DFT results

Task: estimate the RPBE result for diffusion of O in bulk bcc Mo (remark: the same calculation in r2SCAN missed its lab check).
Answer: substitutional O energy relative to the most stable O site there 0.15 eV and relative energy of interstitial O, referenced to the most stable O state there 0.00 eV

Task: estimate the RPBE result for intergranular diffusion of O along the Σ5 (310)[001] symmetrical tilt boundary in fcc Cu (remark: the same calculation in r2SCAN missed its lab check).
Answer: substitutional O energy relative to the most stable O site there 0.12 eV and relative energy of interstitial O, referenced to the most stable O state there 0.00 eV